Calculated properties

* ordered Ga0.5Al0.5Sb in P-4m2, Mo-for-Ga substitution (Mo_Ga), ordered phase of the alloy: r2SCAN+rVV10 molybdenum Bader net charge at a total defect charge of +1 0.60 e